r2SCAN run on ordered PbSe0.5Te0.5 in P4/mmm finished: lowest zone-center optical phonon frequency (negative if imaginary) = -48.94 cm^-1
MACE-MPA-0 (machine-learned potential) run on NaLiMn2O4 in P2/m finished: lowest zone-center optical phonon frequency (negative if imaginary) = 88.45 cm^-1
PET-OMat-S (machine-learned potential) run on TaHf5C4Si2 in P-3m1 finished: lowest zone-center optical phonon frequency (negative if imaginary) = 46.82 cm^-1
PBE run on ordered Mg0.75Zn0.25O in Pm-3m, +2% biaxial strain parallel to (001), zero out-of-plane strain finished: lowest zone-center optical phonon frequency (negative if imaginary) = 162.7 cm^-1
PET-OMat-S+D3(BJ) (machine-learned potential) run on AgInCl4 in R-3m finished: lowest zone-center optical phonon frequency (negative if imaginary) = -99.28 cm^-1
GFN1-xTB (tight binding) run on Al5SbAs4 in R3m finished: lowest zone-center optical phonon frequency (negative if imaginary) = -25.86 cm^-1
PET-OMat-S (machine-learned potential) run on LuCrAsS in P4/nmm (remark: doubtful: it relaxed to a cell whose proportions differ from the given one's by over 8%) finished: lowest zone-center optical phonon frequency (negative if imaginary) = 37.53 cm^-1
PET-OMat-S (machine-learned potential) run on WSSe, freestanding sheet finished: lowest zone-center optical phonon frequency (negative if imaginary) = 109.1 cm^-1
SevenNet-l3i5 (machine-learned potential) run on Pt2Ru2GeSi in R3m finished: lowest zone-center optical phonon frequency (negative if imaginary) = 51.74 cm^-1
SevenNet-l3i5 (machine-learned potential) run on SnS (tin monosulfide) in Pnma, +2% strain along [001], no Poisson relaxation finished: lowest zone-center optical phonon frequency (negative if imaginary) = 23.82 cm^-1
PBEsol run on SbTe2, freestanding sheet finished: lowest zone-center optical phonon frequency (negative if imaginary) = 90.88 cm^-1
PET-OMAD-S (machine-learned potential) run on ferroelectric lithium niobate in R3c, uniaxial [11-20] strain of -1% finished: lowest zone-center optical phonon frequency (negative if imaginary) = 155.1 cm^-1